| Compound | Space group | System | Method | Remark | Result |
|---|---|---|---|---|---|
| MgSnTaS₆ (112̄0) | P312, No. 149 | - | r²SCAN | perhaps lowered by a distortion | surface energy γ 0.10 J/m^2 |
| thortveitite-type Ca2As2O7 | C2/m | - | r²SCAN | - | computed smallest valence-to-conduction band separation at the same k-point 4.49 eV |
| LuCoSi (001) | P4/nmm, No. 129 | - | RPBE | - | nitrogen adsorption energy calculated with the RPBE functional -0.94 eV |
| Na₇Bi₂Nb₅O₂₁ (112̄0) | R3, No. 146 | - | r²SCAN | perhaps lowered by a distortion | surface energy γ 1.07 J/m^2 |
| CdZn₂Sn₃N₆ | P31m, No. 157 | - | r2SCAN+rVV10 | - | bulk modulus K 174 GPa |
| AlTa3N4 | P63/mmc | - | r²SCAN | - | computed band-gap energy 0.00 eV |
| Zr₆Pb₃C₄ | R3m, No. 160 | - | r²SCAN | - | average volume per atom 18.4 Å^3/atom |
| CsK₃Mg₄F₁₂ | Cmcm, No. 63 | - | r²SCAN | - | average volume per atom 13.5 Å^3/atom |
| TaNiPt | I4mm | - | r²SCAN | - | bulk modulus K 252 GPa |
| NiPdSb₂ (011̄2) | P3̄m1, No. 164 | no spin | r2SCAN+rVV10 | - | vacuum work function 4.84 eV |
| BaP₂N₄ | P6₃22, No. 182 | - | HSE06 | - | computed smallest valence-to-conduction band separation at the same k-point 4.42 eV |
| P₂O₅ | P321, No. 150 | - | G₀W₀@r2SCAN | - | lowest direct QP gap from one-shot GW starting from r2SCAN 8.21 eV; smallest vertical gap minus band gap by single-shot GW on r2SCAN orbitals 0.03 eV |